We ran PBE with harmonic transition-state theory and trapping on H in vacancy-containing W (c_vac = 10 ppm, T = 480 °C) and found that its base-10 logarithm of the apparent diffusion coefficient D_app in m² s⁻¹ is -12.22.